Relaxed structures from a DFT study of Be on Si's site next to interstitial H in SiC (P63mc)

They can include metastable forms and reference structures, such as a clean host or a free molecule. Learned potentials proposed many of the starting structures, and made any amorphous part.

A periodic cell (BeC200HSi199, net moment 1 μB), relaxed in DD-r2SCAN (15.1% exact exchange):
401
Lattice="15.3472 0 0 -7.6736 13.2911 0 0 0 20.0951" pbc="T T T"
Si -0.011 0.029 0.006
Si 3.08 0.029 0.006
Si 6.142 0.003 -0.001
Si 9.208 0 -0.001
Si 12.274 0.003 -0.001
Si 7.673 2.66 -0.001
Si 10.743 2.66 -0.001
Si -3.067 5.314 -0.002
Si 6.136 5.314 -0.002
Si 9.208 5.317 -0.001
Si -4.604 7.977 0
Si -1.532 7.973 0
Si 4.601 7.973 0
Si 7.673 7.977 0
Si -6.139 10.642 0.002
Si -3.064 10.638 0.002
Si 0.002 10.632 -0.001
Si 3.067 10.632 -0.001
Si 6.133 10.638 0.002
H 1.534 2.574 1.019
C -0.001 0.007 1.891
C 3.07 0.007 1.891
C 6.139 0.001 1.884
C 9.208 0 1.883
C 12.277 0.001 1.884
C -1.53 2.657 1.884
C 4.599 2.657 1.884
C 7.674 2.658 1.884
C 10.742 2.658 1.884
C -3.068 5.315 1.884
C 0.003 5.308 1.882
C 3.066 5.308 1.882
C 6.137 5.315 1.884
C 9.208 5.317 1.884
C -4.604 7.976 1.884
C -1.535 7.974 1.884
C 1.534 7.971 1.882
C 4.604 7.974 1.884
C 7.673 7.976 1.884
C -6.139 10.638 1.886
C -3.069 10.634 1.885
C 0 10.632 1.883
C 3.069 10.632 1.883
C 6.138 10.634 1.885
C 1.534 2.644 2.09
Si 6.138 1.775 2.51
Si 9.208 1.772 2.512
Si 12.278 1.775 2.51
Si -1.533 4.427 2.514
Si 1.534 4.447 2.547
Si 4.602 4.427 2.514
Si 7.673 4.431 2.512
Si 10.743 4.431 2.512
Si -3.07 7.087 2.512
Si -0.001 7.083 2.509
Si 3.07 7.083 2.509
Si 6.139 7.087 2.512
Si 9.208 7.089 2.512
Si -4.604 9.748 2.513
Si -1.534 9.745 2.513
Si 1.534 9.744 2.511
Si 4.603 9.745 2.513
Si 7.673 9.748 2.513
Si -6.139 12.41 2.517
Si -3.068 12.405 2.514
Si 0 12.405 2.512
Si 3.069 12.405 2.512
Si 6.137 12.405 2.514
Si -0.025 1.762 2.565
Si 3.094 1.762 2.564
C -0.013 1.766 4.441
C 3.082 1.766 4.441
C 6.14 1.773 4.403
C 9.208 1.772 4.403
C 12.276 1.773 4.403
C -1.534 4.429 4.407
C 1.534 4.438 4.429
C 4.603 4.429 4.407
C 7.673 4.43 4.402
C 10.743 4.43 4.402
C -3.07 7.088 4.402
C -0.001 7.087 4.401
C 3.07 7.087 4.401
C 6.139 7.088 4.402
C 9.208 7.089 4.402
C -4.605 9.747 4.403
C -1.535 9.746 4.402
C 1.534 9.745 4.401
C 4.604 9.746 4.402
C 7.674 9.747 4.403
C -6.139 12.408 4.409
C -3.069 12.404 4.405
C 0 12.404 4.402
C 3.069 12.404 4.402
C 6.138 12.404 4.405
Si 6.139 0 5.024
Si 9.208 0 5.023
Si 12.277 0 5.024
Si 1.534 2.657 5.04
Si 4.611 2.659 5.038
Si 7.674 2.658 5.023
Si 10.742 2.658 5.023
Si 13.805 2.659 5.038
Si -3.07 5.316 5.024
Si -0.003 5.318 5.034
Si 3.072 5.318 5.034
Si 6.139 5.316 5.024
Si 9.208 5.317 5.023
Si -4.605 7.975 5.023
Si -1.535 7.974 5.023
Si 1.534 7.973 5.022
Si 4.604 7.974 5.023
Si 7.673 7.975 5.023
Si -6.139 10.633 5.025
Si -3.069 10.632 5.024
Si 0 10.632 5.023
Si 3.069 10.632 5.023
Si 6.138 10.632 5.024
Si -4.601 13.286 5.039
Si 7.67 13.286 5.039
C 6.139 0 6.908
C 9.208 0 6.907
C 12.277 0 6.908
C 1.534 2.658 6.92
C 4.608 2.66 6.918
C 7.674 2.659 6.908
C 10.742 2.659 6.908
C 13.808 2.66 6.918
C -3.071 5.317 6.909
C -0.003 5.318 6.915
C 3.072 5.318 6.915
C 6.14 5.317 6.909
C 9.208 5.317 6.907
C -4.605 7.975 6.907
C -1.535 7.974 6.907
C 1.534 7.974 6.907
C 4.604 7.974 6.907
C 7.673 7.975 6.907
C -6.139 10.632 6.909
C -3.07 10.632 6.908
C 0 10.632 6.907
C 3.069 10.632 6.907
C 6.139 10.632 6.908
C -4.604 13.287 6.919
C 7.673 13.287 6.919
Si 1.534 0.884 7.543
Si 4.605 0.886 7.54
Si 7.674 0.886 7.536
Si 10.742 0.886 7.536
Si 13.811 0.886 7.54
Si -0.002 3.545 7.542
Si 3.071 3.545 7.542
Si 6.141 3.546 7.54
Si 9.208 3.545 7.536
Si 12.275 3.546 7.54
Si -1.537 6.203 7.539
Si 1.534 6.203 7.539
Si 4.606 6.203 7.539
Si 7.674 6.203 7.536
Si 10.742 6.203 7.536
Si -3.07 8.86 7.536
Si 0 8.86 7.535
Si 3.069 8.86 7.535
Si 6.139 8.86 7.536
Si 9.208 8.86 7.536
Si -4.604 11.516 7.541
Si -1.535 11.518 7.536
Si 1.534 11.519 7.535
Si 4.604 11.518 7.536
Si 7.673 11.516 7.541
C 1.534 0.885 9.431
C 4.605 0.886 9.429
C 7.674 0.887 9.426
C 10.742 0.887 9.426
C 13.811 0.886 9.429
C -0.001 3.545 9.43
C 3.07 3.545 9.43
C 6.14 3.546 9.429
C 9.208 3.545 9.425
C 12.276 3.546 9.429
C -1.536 6.203 9.428
C 1.534 6.203 9.428
C 4.605 6.203 9.428
C 7.674 6.203 9.426
C 10.742 6.203 9.426
C -3.07 8.861 9.426
C -0.001 8.861 9.425
C 3.069 8.861 9.425
C 6.139 8.861 9.426
C 9.208 8.86 9.426
C -4.604 11.517 9.429
C -1.535 11.519 9.425
C 1.534 11.519 9.425
C 4.604 11.519 9.425
C 7.673 11.517 9.429
Si -0.001 -0.001 10.048
Si 3.07 -0.001 10.048
Si 6.14 0 10.046
Si 9.208 0 10.046
Si 12.276 0 10.046
Si -1.537 2.659 10.048
Si 1.534 2.659 10.048
Si 4.605 2.659 10.048
Si 7.675 2.659 10.047
Si 10.742 2.659 10.047
Si -3.071 5.318 10.048
Si -0.001 5.318 10.047
Si 3.07 5.318 10.047
Si 6.14 5.318 10.048
Si 9.208 5.317 10.047
Si -4.605 7.975 10.047
Si -1.536 7.975 10.047
Si 1.534 7.975 10.046
Si 4.604 7.975 10.047
Si 7.673 7.975 10.047
Si -6.139 10.631 10.048
Si -3.069 10.632 10.047
Si 0 10.633 10.046
Si 3.069 10.633 10.046
Si 6.138 10.632 10.047
C -0.001 0 11.931
C 3.07 0 11.931
C 6.14 -0.001 11.929
C 9.208 0 11.93
C 12.276 -0.001 11.929
C -1.536 2.659 11.93
C 1.534 2.659 11.93
C 4.605 2.659 11.93
C 7.675 2.659 11.93
C 10.741 2.659 11.93
C -3.071 5.318 11.931
C -0.001 5.318 11.93
C 3.07 5.318 11.93
C 6.14 5.318 11.931
C 9.208 5.317 11.931
C -4.605 7.975 11.931
C -1.536 7.976 11.93
C 1.534 7.976 11.929
C 4.605 7.976 11.93
C 7.673 7.975 11.931
C -6.139 10.633 11.932
C -3.069 10.633 11.931
C 0 10.633 11.93
C 3.069 10.633 11.93
C 6.138 10.633 11.931
Si -0.001 1.773 12.556
Si 3.07 1.773 12.556
Si 6.141 1.772 12.556
Si 9.208 1.772 12.559
Si 12.275 1.772 12.556
Si -1.536 4.432 12.557
Si 1.534 4.432 12.556
Si 4.605 4.432 12.557
Si 7.674 4.431 12.559
Si 10.742 4.431 12.559
Si -3.07 7.089 12.56
Si -0.001 7.091 12.557
Si 3.069 7.091 12.557
Si 6.139 7.089 12.56
Si 9.208 7.089 12.56
Si -4.604 9.747 12.56
Si -1.535 9.747 12.559
Si 1.534 9.747 12.558
Si 4.604 9.747 12.559
Si 7.673 9.747 12.56
Si -6.139 12.405 12.557
Si -3.068 12.405 12.556
Si 0 12.405 12.558
Si 3.068 12.405 12.558
Si 6.137 12.405 12.556
C -0.001 1.774 14.445
C 3.07 1.774 14.445
C 6.143 1.77 14.443
C 9.208 1.772 14.449
C 12.273 1.77 14.443
C -1.537 4.432 14.445
C 1.534 4.433 14.445
C 4.606 4.432 14.445
C 7.674 4.431 14.449
C 10.742 4.431 14.449
C -3.07 7.09 14.45
C -0.001 7.093 14.445
C 3.07 7.093 14.445
C 6.139 7.09 14.45
C 9.208 7.089 14.45
C -4.605 9.748 14.45
C -1.535 9.748 14.449
C 1.534 9.747 14.449
C 4.604 9.748 14.449
C 7.673 9.748 14.45
C -6.139 12.406 14.446
C -3.067 12.405 14.445
C 0.001 12.404 14.448
C 3.068 12.404 14.448
C 6.136 12.405 14.445
Si 3.073 0.001 15.058
Si 6.141 0 15.068
Si 9.208 0 15.07
Si 12.275 0 15.068
Si 15.344 0.001 15.058
Si 1.534 2.662 15.062
Si 4.61 2.657 15.06
Si 7.674 2.658 15.069
Si 10.742 2.658 15.069
Si 13.806 2.657 15.06
Si -3.07 5.317 15.07
Si -0.002 5.321 15.061
Si 3.071 5.321 15.061
Si 6.139 5.317 15.07
Si 9.208 5.317 15.071
Si -4.605 7.976 15.071
Si -1.535 7.976 15.07
Si 1.534 7.976 15.068
Si 4.604 7.976 15.07
Si 7.674 7.976 15.071
Si -6.139 10.635 15.069
Si -3.069 10.634 15.07
Si 0 10.633 15.07
Si 3.069 10.633 15.07
Si 6.138 10.634 15.07
C 3.078 0 16.94
C 15.338 0 16.94
C 4.617 2.654 16.935
C 13.799 2.654 16.935
C -0.003 5.325 16.938
C 3.072 5.325 16.938
C 6.141 -0.001 16.952
C 9.208 -0.001 16.954
C 12.275 -0.001 16.952
C 1.534 2.669 16.953
C 7.676 2.658 16.953
C 10.741 2.658 16.953
C -3.07 5.317 16.954
C 6.139 5.317 16.954
C 9.208 5.318 16.955
C -4.605 7.977 16.955
C -1.536 7.976 16.954
C 1.534 7.974 16.953
C 4.605 7.976 16.954
C 7.674 7.977 16.955
C -6.139 10.637 16.955
C -3.07 10.635 16.955
C 0 10.632 16.954
C 3.069 10.632 16.954
C 6.139 10.635 16.955
Si 1.534 0.876 17.547
Si 4.609 0.889 17.577
Si 7.675 0.887 17.583
Si 10.741 0.887 17.583
Si 13.807 0.889 17.577
Si 6.142 3.544 17.584
Si 9.208 3.545 17.584
Si 12.274 3.544 17.584
Si -0.033 3.555 17.564
Si 3.102 3.555 17.564
Si -1.536 6.203 17.584
Si 1.534 6.199 17.578
Si 4.605 6.203 17.584
Si 7.673 6.204 17.584
Si 10.743 6.204 17.584
Si -3.07 8.862 17.583
Si 0 8.86 17.583
Si 3.069 8.86 17.583
Si 6.139 8.862 17.583
Si 9.208 8.864 17.583
Si -4.604 11.523 17.582
Si -1.534 11.519 17.583
Si 1.534 11.519 17.583
Si 4.602 11.519 17.583
Si 7.673 11.523 17.582
C 1.534 0.81 19.415
C -0.032 3.548 19.419
C 3.101 3.548 19.419
C 4.612 0.889 19.467
C 7.676 0.887 19.473
C 10.74 0.887 19.473
C 13.804 0.889 19.467
Be 1.534 2.794 19.478
C 6.142 3.541 19.475
C 9.208 3.546 19.473
C 12.274 3.541 19.475
C -1.532 6.201 19.474
C 1.534 6.197 19.467
C 4.601 6.201 19.474
C 7.673 6.205 19.474
C 10.743 6.205 19.474
C -3.07 8.864 19.473
C 0.001 8.86 19.473
C 3.068 8.86 19.473
C 6.139 8.864 19.473
C 9.208 8.867 19.474
C -4.604 11.527 19.474
C -1.532 11.52 19.473
C 1.534 11.519 19.473
C 4.601 11.52 19.473
C 7.673 11.527 19.474
Si -1.515 2.666 20.083
Si 4.584 2.666 20.083
Si 0.012 5.288 20.085
Si 3.057 5.288 20.085
Si 1.534 7.968 20.092

A periodic cell (BeC200HSi199, charge -1), relaxed in DD-r2SCAN (15.1% exact exchange):
401
Lattice="15.3472 0 0 -7.6736 13.2911 0 0 0 20.0951" pbc="T T T"
Si 0.003 0.002 0.001
Si 3.059 0.006 0.002
Si 6.149 0.006 0.002
Si 9.205 0.002 0.001
Si 12.277 0.001 0.001
Si -1.534 2.658 0
Si 1.534 2.655 0.001
Si 4.604 2.651 0.001
Si 7.673 2.655 0.001
Si 10.742 2.658 0
Si -3.07 5.317 0
Si -0.001 5.316 0.001
Si 3.069 5.314 0
Si 6.139 5.314 0
Si 9.208 5.316 0.001
Si -4.601 7.976 0.001
Si -1.538 7.976 0.001
Si 1.532 7.976 0
Si 4.604 7.975 0
Si 7.676 7.976 0
Si -6.132 10.637 0.001
Si -3.07 10.621 0.002
Si -0.007 10.637 0.001
Si 3.067 10.634 0
Si 6.141 10.634 0
C 3.06 0.005 1.846
C 6.147 0.005 1.846
C -3.07 10.623 1.846
C 12.277 -0.001 1.884
C -1.535 2.658 1.883
C 1.537 2.659 1.885
C 4.604 2.656 1.882
C 7.67 2.659 1.885
C 10.742 2.658 1.883
C -3.07 5.317 1.883
C 0.001 5.317 1.884
C 3.07 5.316 1.884
C 6.138 5.316 1.884
C 9.207 5.317 1.884
C -4.606 7.977 1.885
C -1.533 7.977 1.885
C 1.534 7.976 1.884
C 4.604 7.975 1.884
C 7.673 7.976 1.884
C -6.137 10.634 1.882
C -0.002 10.634 1.882
C 3.068 10.633 1.884
C 6.139 10.633 1.884
C -7.673 13.289 1.885
C 1.534 13.288 1.885
Be -3.07 12.405 2.004
Si 3.08 1.731 2.492
Si 6.128 1.731 2.492
Si 0.005 1.769 2.507
Si 9.202 1.769 2.507
Si 12.277 1.772 2.509
Si -1.534 4.431 2.509
Si 1.536 4.425 2.509
Si 4.604 4.42 2.509
Si 7.672 4.425 2.509
Si 10.742 4.431 2.509
Si -3.07 7.095 2.507
Si -0.005 7.093 2.509
Si 3.068 7.088 2.51
Si 6.14 7.088 2.51
Si 9.212 7.093 2.509
Si 4.604 9.748 2.51
Si -4.574 9.777 2.492
Si -1.566 9.777 2.492
Si 1.526 9.752 2.509
Si 7.682 9.752 2.509
Si -6.098 12.417 2.492
Si -0.042 12.417 2.492
Si 3.064 12.407 2.509
Si 6.144 12.407 2.509
H -3.067 12.405 3.57
C 0 1.772 4.401
C 3.069 1.765 4.401
C 6.139 1.765 4.401
C 9.208 1.772 4.401
C 12.277 1.772 4.401
C -1.535 4.431 4.401
C 1.535 4.43 4.402
C 4.604 4.428 4.402
C 7.673 4.43 4.402
C 10.743 4.431 4.401
C -3.07 7.089 4.401
C -0.001 7.089 4.402
C 3.069 7.089 4.402
C 6.139 7.089 4.402
C 9.208 7.089 4.402
C 1.532 9.748 4.402
C 4.604 9.747 4.402
C 7.676 9.748 4.402
C -4.598 9.75 4.401
C -1.541 9.75 4.401
C -6.133 12.409 4.401
C -0.006 12.409 4.401
C 3.069 12.405 4.402
C 6.139 12.405 4.402
C -3.07 12.405 4.64
Si 0.004 -0.001 5.017
Si 9.204 -0.001 5.017
Si 12.277 -0.001 5.019
Si -1.534 2.658 5.019
Si 1.538 2.655 5.017
Si 4.604 2.65 5.016
Si 7.67 2.655 5.017
Si 10.741 2.658 5.019
Si -3.07 5.318 5.019
Si 0 5.317 5.019
Si 3.07 5.314 5.019
Si 6.138 5.314 5.019
Si 9.207 5.317 5.019
Si -4.603 7.979 5.017
Si -1.536 7.979 5.017
Si 1.533 7.977 5.019
Si 4.604 7.975 5.02
Si 7.675 7.977 5.019
Si -6.132 10.637 5.016
Si -0.007 10.637 5.016
Si 3.067 10.633 5.019
Si 6.141 10.633 5.019
Si 3.045 0.014 5.069
Si 6.163 0.014 5.07
Si -3.07 10.605 5.069
C -0.001 0.001 6.908
C 3.056 0.008 6.946
C 6.152 0.008 6.946
C 9.209 0.001 6.908
C 12.278 0 6.906
C -1.535 2.658 6.907
C 1.533 2.658 6.908
C 4.604 2.657 6.908
C 7.674 2.658 6.908
C 10.743 2.658 6.907
C -3.07 5.316 6.907
C 0 5.317 6.906
C 3.069 5.316 6.907
C 6.139 5.316 6.907
C 9.208 5.317 6.906
C -4.604 7.974 6.908
C -1.536 7.974 6.908
C 1.534 7.975 6.907
C 4.604 7.975 6.907
C 7.674 7.975 6.907
C -6.138 10.634 6.908
C -3.07 10.618 6.946
C -0.002 10.634 6.908
C 3.069 10.633 6.907
C 6.139 10.633 6.907
Si 4.604 0.889 7.549
Si 10.743 0.886 7.533
Si 13.812 0.886 7.533
Si 0 3.545 7.533
Si 3.069 3.543 7.534
Si 6.139 3.543 7.534
Si 9.208 3.545 7.533
Si 12.278 3.544 7.533
Si -1.534 6.203 7.533
Si 1.535 6.203 7.533
Si 4.604 6.202 7.533
Si 7.673 6.203 7.533
Si 10.742 6.203 7.533
Si -0.001 8.862 7.534
Si 3.069 8.861 7.533
Si 6.139 8.861 7.533
Si 9.209 8.862 7.534
Si -4.607 11.518 7.549
Si -1.533 11.518 7.549
Si 1.533 11.52 7.534
Si 4.604 11.519 7.533
Si 7.674 11.52 7.534
Si 1.527 0.891 7.551
Si 7.681 0.891 7.551
Si -3.07 8.852 7.551
C 1.529 0.889 9.438
C 4.604 0.888 9.438
C 7.679 0.889 9.438
C 10.744 0.886 9.426
C 13.811 0.886 9.426
C -0.001 3.545 9.426
C 3.069 3.544 9.427
C 6.139 3.544 9.427
C 9.209 3.545 9.426
C 12.277 3.544 9.425
C -1.535 6.202 9.426
C 1.534 6.203 9.425
C 4.604 6.203 9.425
C 7.673 6.203 9.425
C 10.743 6.202 9.426
C -3.07 8.855 9.438
C -0.001 8.861 9.427
C 3.069 8.861 9.425
C 6.139 8.861 9.425
C 9.208 8.861 9.427
C -4.606 11.518 9.438
C -1.534 11.518 9.438
C 1.535 11.52 9.427
C 4.604 11.519 9.425
C 7.673 11.52 9.427
Si 12.278 0 10.046
Si -1.535 2.659 10.046
Si 4.604 2.66 10.05
Si 10.743 2.659 10.046
Si -3.07 5.316 10.046
Si 0 5.317 10.046
Si 3.069 5.317 10.046
Si 6.139 5.317 10.046
Si 9.208 5.317 10.046
Si 1.534 7.975 10.046
Si 4.604 7.975 10.045
Si 7.673 7.975 10.046
Si 0.001 10.632 10.05
Si 3.069 10.633 10.046
Si 6.139 10.633 10.046
Si 9.207 10.632 10.05
Si 3.067 0.001 10.053
Si 6.141 0.001 10.053
Si 9.211 0 10.05
Si 15.344 0 10.05
Si 1.533 2.661 10.05
Si 7.675 2.661 10.05
Si -1.534 7.972 10.05
Si 10.742 7.972 10.05
Si -3.07 10.631 10.053
C 3.068 0.001 11.935
C 6.139 0.001 11.935
C 9.21 0 11.933
C 12.277 0 11.93
C 15.345 0 11.933
C -1.535 2.659 11.93
C 1.534 2.66 11.933
C 4.604 2.66 11.933
C 7.674 2.66 11.933
C 10.743 2.659 11.93
C -3.07 5.316 11.93
C 0 5.317 11.93
C 3.069 5.317 11.93
C 6.139 5.317 11.93
C 9.208 5.317 11.93
C -1.534 7.974 11.933
C 1.535 7.975 11.93
C 4.604 7.975 11.93
C 7.673 7.975 11.93
C 10.741 7.974 11.933
C -3.07 10.632 11.935
C 0.001 10.632 11.933
C 3.07 10.633 11.93
C 6.138 10.633 11.93
C 9.207 10.632 11.933
Si -0.001 1.773 12.56
Si 3.069 1.773 12.562
Si 6.139 1.773 12.562
Si 9.208 1.773 12.561
Si 12.277 1.772 12.56
Si -1.535 4.431 12.56
Si 1.535 4.432 12.56
Si 4.604 4.432 12.56
Si 7.673 4.432 12.56
Si 10.743 4.431 12.56
Si -3.07 7.088 12.56
Si 0.001 7.088 12.56
Si 3.069 7.089 12.56
Si 6.138 7.089 12.56
Si 9.207 7.088 12.56
Si -4.605 9.746 12.562
Si -1.534 9.746 12.562
Si 1.535 9.746 12.56
Si 4.604 9.747 12.56
Si 7.672 9.746 12.56
Si -6.14 12.405 12.562
Si -3.07 12.405 12.562
Si 0.001 12.405 12.562
Si 3.07 12.404 12.56
Si 6.138 12.404 12.56
C -0.001 1.773 14.449
C 3.069 1.773 14.449
C 6.139 1.773 14.449
C 9.208 1.773 14.449
C 12.277 1.772 14.449
C -1.535 4.431 14.449
C 1.535 4.432 14.449
C 4.604 4.432 14.449
C 7.673 4.432 14.449
C 10.743 4.431 14.449
C -3.07 7.088 14.449
C 0.001 7.088 14.449
C 3.07 7.089 14.449
C 6.138 7.089 14.449
C 9.207 7.088 14.449
C -4.605 9.746 14.449
C -1.534 9.746 14.449
C 1.536 9.746 14.449
C 4.604 9.747 14.449
C 7.672 9.746 14.449
C -6.14 12.405 14.449
C -3.07 12.405 14.448
C 0.001 12.405 14.449
C 3.07 12.404 14.449
C 6.137 12.404 14.449
Si 3.069 0 15.071
Si 6.139 0 15.071
Si 9.209 -0.001 15.07
Si 12.277 0 15.072
Si 15.346 -0.001 15.07
Si -1.535 2.658 15.072
Si 1.535 2.66 15.07
Si 4.604 2.659 15.071
Si 7.673 2.66 15.07
Si 10.743 2.658 15.072
Si -3.07 5.317 15.072
Si 0 5.317 15.072
Si 3.069 5.317 15.072
Si 6.138 5.317 15.072
Si 9.208 5.317 15.072
Si -1.534 7.974 15.07
Si 1.535 7.975 15.072
Si 4.604 7.975 15.072
Si 7.673 7.975 15.072
Si 10.742 7.974 15.07
Si -6.14 10.633 15.071
Si -3.07 10.633 15.071
Si 0 10.633 15.071
Si 3.069 10.633 15.072
Si 6.138 10.633 15.072
C 3.068 0.001 16.949
C 6.14 0.001 16.949
C 9.21 -0.001 16.95
C 15.345 -0.001 16.95
C 1.534 2.661 16.95
C 7.674 2.661 16.95
C -1.533 7.973 16.95
C 10.741 7.973 16.95
C -3.07 10.632 16.949
C 12.277 0 16.954
C -1.535 2.658 16.954
C 4.604 2.66 16.951
C 10.743 2.658 16.954
C -3.07 5.317 16.954
C 0 5.317 16.954
C 3.069 5.317 16.954
C 6.139 5.317 16.954
C 9.208 5.317 16.954
C 1.535 7.975 16.954
C 4.604 7.975 16.955
C 7.673 7.975 16.954
C 0.001 10.632 16.951
C 3.069 10.633 16.954
C 6.138 10.633 16.954
C 9.207 10.632 16.951
Si 1.532 0.888 17.579
Si 4.604 0.886 17.583
Si 7.676 0.888 17.579
Si 10.742 0.886 17.585
Si 13.813 0.886 17.585
Si 0.001 3.544 17.585
Si 3.069 3.543 17.585
Si 6.138 3.543 17.585
Si 9.207 3.544 17.585
Si 12.277 3.544 17.585
Si -1.535 6.203 17.585
Si 1.535 6.203 17.585
Si 4.604 6.202 17.585
Si 7.673 6.203 17.585
Si 10.742 6.203 17.585
Si -3.07 8.858 17.579
Si -0.001 8.862 17.585
Si 3.069 8.861 17.585
Si 6.139 8.861 17.585
Si 9.209 8.862 17.585
Si -4.604 11.519 17.583
Si -1.535 11.519 17.583
Si 1.533 11.519 17.585
Si 4.604 11.519 17.585
Si 7.674 11.519 17.585
C 1.525 0.892 19.455
C 4.604 0.887 19.461
C 7.683 0.892 19.455
C 10.744 0.886 19.473
C 13.811 0.886 19.473
C -0.001 3.546 19.473
C 3.069 3.544 19.472
C 6.139 3.544 19.472
C 9.208 3.546 19.473
C 12.277 3.544 19.473
C -1.534 6.202 19.473
C 1.535 6.203 19.474
C 4.604 6.203 19.473
C 7.673 6.203 19.474
C 10.742 6.202 19.473
C -3.07 8.85 19.455
C -0.001 8.861 19.472
C 3.069 8.861 19.473
C 6.139 8.861 19.473
C 9.208 8.861 19.472
C -4.605 11.519 19.461
C -1.534 11.519 19.461
C 1.534 11.519 19.472
C 4.604 11.519 19.474
C 7.673 11.519 19.472
